Computed values

Task: estimate the MACE-MPA-0 (machine-learned potential) result for PtTa4C4Sn (P3m1).
Answer: bulk elastic modulus 124 GPa

Q: What does PBEsol give for PbCdS2 (R-3m) (in the unit cell of PbZnS2)?
A: The isotropic shear modulus μ (Hill approximation) is 34.75 GPa, the Hill-averaged Young's modulus is 94.51 GPa, the elastic stiffness constant C11 is 157.5 GPa, the elastic stiffness constant C12 is 81.29 GPa and the elastic stiffness constant C13 is 97.34 GPa.

Q: What does PBEsol give for HfTa2W2Cr (C2/m)?
A: The average distance from the Hf site to its 6 nearest neighbors is 2.650 Å.

Q: What does MACE-MPA-0 (machine-learned potential) give for ordered Zr0.75Ti0.25S2 (Pmm2)?
A: The E_form is -1.36 eV atom⁻¹.